First-principles data

With RPBE, we obtain for Mn diffusion along the Σ13 (510)[001] symmetric tilt grain boundary in fcc Cu (remark: the same calculation in r2SCAN missed its lab check) an energy of substitutional Mn relative to the lowest-energy Mn configuration there of 0.00 eV, a substitutional manganese–copper vacancy pair energy relative to the most stable manganese state there of 0.26 eV and an energy difference between the Mn interstitial or interstitialcy and the most stable state of Mn there of 0.34 eV. With RPBE, we obtain for Mn migration in bulk fcc Rh (remark: the same calculation in r2SCAN missed its lab check) an energy of substitutional Mn relative to the lowest-energy Mn configuration there of 0.00 eV and a substitutional manganese–rhodium vacancy pair energy relative to the most stable manganese state there of 1.67 eV. With GGA-PBEsol, we obtain for Mn diffusion along the coincidence interface of Cu(111) with bcc Ta(110) (matched at 14:10 surface cells, rotated by 10.2°, Ta strained by 3.1% and -2.7%) (remark: the same calculation in r2SCAN missed its lab check; an idealized interface) an energy of substitutional Mn relative to the lowest-energy Mn configuration there of 0.00 eV, a substitutional manganese–copper vacancy pair energy relative to the most stable manganese state there of 0.58 eV and an energy difference between the Mn interstitial or interstitialcy and the most stable state of Mn there of 1.74 eV.